HISS predicts that a Ge dangling bond (backed by two Si and one Ge) near the interface of SiO2 on relaxed Si0.5Ge0.5(001) (0.5 Å into the Si0.5Ge0.5 from interface 2, total charge +1, reaction: Ge-H + H in a bond of the channel → bare Ge + H2) (remark: one path at one site in one model; the same calculation in HSE06 missed its lab check) has an ETS relative to isolated DB⁰ + H2(g) + h⁺ at the Si0.5Ge0.5 VBM of 1.12 eV and a final-state energy EFS measured from the separated neutral dangling bond, gas-phase H2 and hole at the top of the Si0.5Ge0.5 valence band of 0.28 eV.